Simulation summary

## zinc silicon nitride (R-3m)
DFT-PBE results
CBM effective mass: 0.43 m0

## fluorite-type PtGa2, on the lattice of PtAl2
DFT-PBEsol results
mean nearest-neighbor separation: 2.553 Å
average nearest-neighbor distance at the 4-coordinate Ga site: 2.553 Å

## Zr2CN (R-3m), +1.5% biaxial strain in the (0001) plane
DFT-PBE results
unit-cell parameter a: 3.341 Å
unit-cell parameter c: 16.00 Å
mass per unit volume: 6.715 g/cm^3
mean nearest-neighbor separation: 2.341 Å
smallest first-neighbour distance of zirconium: 2.338 Å
d_max from Zr to its first coordination shell: 2.352 Å

## Ti2Si3C3Sn2 (P3m1)
DFT (LDA) results
remark: doubtful: it includes the strain energy of another functional's geometry
E_form: 0.34 eV per atom

## MgZr2N3Cl (P4/mmm)
DFT-r2SCAN results
modulus of rigidity (Hill average): 75.28 GPa
Young's modulus (Voigt–Reuss–Hill average): 196.1 GPa
stiffness matrix element C11: 391.6 GPa
stiffness matrix element C12: 68.92 GPa
stiffness matrix element C13: 47.89 GPa
stiffness matrix element C33: 379.6 GPa

## ordered Hf0.5Ti0.5N (P-6m2)
DFT (LDA) results
average DOS within approximately ±0.2 eV of the Fermi level: 0.283 states/eV per atom

## TiWN2 (titanium tungsten nitride) (P-6m2)
PW91 results
remark: doubtful: it includes the strain energy of another functional's geometry
E_form: -1.13 eV per atom

## zirconium dioxide (Fm-3m)
DFT (LDA) results
Poisson's ratio from the Hill-averaged bulk and shear moduli: 0.307
polycrystalline P-wave velocity: 8.129 km s⁻¹
shear sound speed (polycrystalline): 4.293 km s⁻¹
Debye temperature from elastic wave velocities: 653.3 K
observed: Poisson's ratio = 0.31 (cubic, 298 K); ZrO2 (phase not stated): longitudinal speed of sound = 7020 m/s (ceramic, sample density 5.70 g/cm3), transverse speed of sound = 3660 m/s (ceramic, sample density 5.70 g/cm3)

## ordered Mg0.25Zn0.75S (P3m1)
WC results
remark: doubtful: it includes the strain energy of another functional's geometry
E_form: -1.04 eV per atom

## intermetallic LaAgAl3 (I4mm)
RPBE results
average DOS within approximately ±0.2 eV of the Fermi level: 0.277 states/eV per atom

## ordered Ta0.5Nb0.5Se4 (P422), -2.25% biaxial strain in the (001) plane, other dimensions held
DFT-PBE results
mean nearest-neighbor separation: 2.560 Å
smallest first-neighbour distance of tantalum: 2.676 Å
d_max from Ta to its first coordination shell: 2.676 Å

## TaW3S8 (Cm), -1% biaxial strain in the (100) plane
GFN1-xTB (tight binding) results
average DOS within approximately ±0.4 eV of the Fermi level: 0.338 states/eV per atom
energy relative to the unstrained structure: 2.315 meV atom⁻¹
average in-plane stress (σxx + σyy)/2 (tensile > 0): -2.349 GPa

## K2GeF6 (P-3m1), on the lattice of K2IrF6
DFT-r2SCAN results
theoretical Eg (direct): 7.107 eV

## cesium dihydrogen phosphate (P21), -2.4% biaxial strain in the (001) plane, other dimensions held
DFT-PBEsol results
remark: doubtful
min. optical phonon freq. at Γ (imag. as negative): 39.34 cm-1

## ruthenium nitride (P-62m)
DFT-r2SCAN results
average DOS within approximately ±0.2 eV of the Fermi level: 0.900 states/eV per atom

## HfSnO4 (hafnium tin oxide) (I41/a), at 8 GPa
DFT-PBEsol results
CBM effective mass: 0.39 m0